Computed values

Calculations on the silicon interstitial (Si(i)) in orthorhombic tantalum aluminum carbide (Ta3AlC) [Cmcm] with r2SCAN meta-GGA (remark: with one C atom pushed out of its site) yield a volume that one added Si atom takes up of 21.4 Å³.
With r2SCAN meta-GGA, we obtain for the silicon interstitial (Si(i)) in cubic hafnium zinc nitride (Hf3Zn3N) [Fd-3m] a volume that one added Si atom takes up of 21.6 Å³ and a change of the cell's net moment with one Si atom added of 0.00 μB.
With r2SCAN meta-GGA, we obtain for interstitial Si in Ti2SiC [P63/mmc] a volume that one added Si atom takes up of 11.0 Å³ and a change of the cell's net moment with one Si atom added of 0.00 μB.
Calculations on a silicon interstitial (Si(i)) in orthorhombic yttrium silicide (Y8Si11) [Imm2] with r2SCAN meta-GGA yield a volume that one added Si atom takes up of 8.2 Å³ and a change of the cell's net moment with one Si atom added of 0.00 μB.